| Crystal | Case | Theory | Remark | Enthalpy at 298 K relative to the separated reactants [kJ/mol] |
|---|---|---|---|---|
| NbH(CH3O)4···AlH2(CH3O) product complex formed by gas-phase ligand exchange between Nb(CH3O)5 and AlH3 | singlet state | PBE0-D3(BJ)//ωB97X-D3(BJ) | not checked against measurements | -188.3 |
| pre-reaction complex of the gas-phase insertion WO2Cl2 + SiF2 → WO2(SiClF2)Cl | singlet state | r²SCAN-D4//ωB97X-D3(BJ) | not checked against measurements | -52.4 |
| prereaction complex for the addition MoO2Cl2(g) + HCHO(g) → Mo(HCOO)(OH)Cl2(g) | singlet state | r²SCAN-D4//ωB97X-D3(BJ) | not checked against measurements | -32.4 |
| reactant complex of the gas-phase ligand exchange Ru(C2H5)Cp(CO)2 + Al(CH3)3 → Ru(CH3)Cp(CO)2 + Al(C2H5)(CH3)2 | singlet state | PW6B95-D3(BJ)//ωB97X-D3(BJ) | not checked against measurements | -25.3 |
| WH(O)Cl3···AlH2Cl product complex formed by gas-phase ligand exchange between WOCl4 and AlH3 | singlet state | r²SCAN-D4//ωB97X-D3(BJ) | not checked against measurements | -164.1 |
| reactant complex of the gas-phase reaction HfCpCl3 + Si(OH)(OSiH3)3 → HfCp(OH)Cl2 + SiCl(OSiH3)3 | singlet; second reactant: a molecular model of a lone silanol; surface modeled: silica | PW6B95-D3(BJ)//ωB97X-D3(BJ) | not checked against measurements | -68.5 |
| intermediate formed when BF3 undergoes gas-phase ligand exchange with AlCl3 to yield BClF2 and AlCl2F | spin multiplicity 1, containing both the breaking and the forming bonds | PW6B95-D3(BJ)//ωB97X-D3(BJ) | not checked against measurements | -36.8 |
| the reactant complex of the gas-phase oxidative addition Ru(CH3)Cp(CO) + HCl → RuH(CH3)CpCl(CO) | singlet | ωB97M-V//ωB97X-D3(BJ) | not checked against measurements | -49.0 |
| IrCl(CO)3···H pre-reaction complex for gas-phase abstraction leading to Ir(CO)3 + HCl | multiplicity = 2 | PW6B95-D3(BJ)//ωB97X-D3(BJ) | not checked against measurements; strong spin-orbit coupling is left out | -144.8 |
| reactant complex of the gas-phase reaction MoH2Cp2 + Si(OH)(OSiH3)3 → MoHCp2(OH) + SiH(OSiH3)3 | singlet; second reactant: a molecular model of a lone silanol; surface modeled: silica | r²SCAN-D4//ωB97X-D3(BJ) | not checked against measurements | -46.8 |
| the reactant complex of the gas-phase protolysis Rh(acac)3 + HCl → Rh(acac)2Cl + Hacac | singlet; Hacac: acetylacetone (enol), acac: acetylacetonate | PBE0-D3(BJ)//ωB97X-D3(BJ) | not checked against measurements | -37.3 |
| pre-reaction complex for the gas-phase abstraction reaction MoO2F2 + SiH3 → MoO2F + SiH3F | multiplicity = 2 | ωB97M-V//ωB97X-D3(BJ) | not checked against measurements | -17.1 |
| product complex of the gas-phase reaction HCl + Si(OH)3(Si(OH)3) → SiH(OH)3 + SiCl(OH)3 | singlet; second reactant: a molecular model of an oxygen vacancy, which is an Si-Si bond; surface modeled: silica | PBE0-D3(BJ)//ωB97X-D3(BJ) | not checked against measurements | -158.3 |
| intermediate of the gas-phase reaction Hf(N(CH3)2)3Cp + HOSiH2OSiH2OH → Hf(OSiH2OSiH2OH)(N(CH3)2)3 + CpH | singlet, whose only reacting bonds are the old H-O and the new Hf-O and the new H-C, off the path; path: proton relay through the neighboring OH; second reactant: a molecular model of a pair of neighbouring silanols; surface modeled: silica | PW6B95-D3(BJ)//ωB97X-D3(BJ) | not checked against measurements | -71.6 |
| reactant complex of the gas-phase reaction Si(CH3)2(N(CH3)2)2 + HOSiH2OSiH2OH → Si(CH3)2(N(CH3)2)(OSiH2OSiH2OH) + HN(CH3)2 | singlet; path: proton relay through the neighboring OH; second reactant: a molecular model of a pair of neighbouring silanols; surface modeled: silica | PBE0-D3(BJ)//ωB97X-D3(BJ) | not checked against measurements | -64.8 |
| the product complex of the gas-phase ligand exchange Rh(CH2CHCH2)3 + SiCl4 → Rh(CH2CHCH2)2Cl + SiCl3CH2CHCH2 | singlet | PW6B95-D3(BJ)//ωB97X-D3(BJ) | not checked against measurements | -32.1 |